When a neutral vacancy on the Ir sublattice (V_Ir) in potassium copper iridium hydride K₂CuIrH₆ in P3̄m1 (60 atoms/cell) is calculated with DFT-LDA (remark: doubtful: the moment doesn't fit the electron count, so bands are partly filled on this k-mesh), the total magnetization of the cell is 0.892 μB and the largest local magnetic moment (spin contribution) is 0.121 μB.